GaAs (F-43m) with Ge on 1.56% of the Ga sites (3.4×10²⁰ cm⁻³), periodic array of neutral dopants, at the undoped r2SCAN lattice, no spin-orbit coupling by LAK on r2SCAN geometries (remark: not checked against measurements) -> dopant-induced VB edge shift (host-core reference) -0.019 eV, valence-band-edge spectral weight after doping 100 %, VBM weight on Ge 0.2 %
cubic Y₂O₃ (Ia-3, cubic), Va_Y, charge +2, spin 3/2, on the Y site with 6 O at a mean 2.28 Å, about C2 symmetry, nucleus: O with 4 Y at 2.28 to 2.31 Å, 6.05 Å from the atom with the most spin, mean of 2 alike by PBEsol on HSE06 geometries (remark: the state is in doubt; the ground state is unsure) -> ¹⁷O hyperfine coupling (Axx + Ayy + Azz)/3 -0.84 MHz, anisotropic part b of the ¹⁷O hyperfine interaction (A∥ = a_iso + 2b) -1.75 MHz, oxygen-17 quadrupole coupling constant (QCC) 1.10 MHz, Voronoi spin population of the atom 0.033 electrons
the reaction CH3C(CH2)C(CH2)(CH3)O* → dmbd* + O* on Ru(0001), dmbd: 2,3-dimethylbutadiene by RPBE//rev-vdW-DF2 -> intrinsic activation energy of the surface step, from the adsorbed reactant 0.49 eV
interstitial O in amorphous In-Ga-Zn oxide (In:Ga:Zn = 2:1:2), at a site where it rests at charge 0 as a peroxide ion, with O bonded to Ga at 2.05 Å, In at 2.24 Å, and O bonded to Ga at 1.91 Å, In at 2.21 Å by HSE06 (remark: a learned potential made the glass; not checked against measurements, and a related check on crystals missed; the RPA puts such levels lower in energy; one site in one model) -> (0/−2) CTL below the CBM 0.70 eV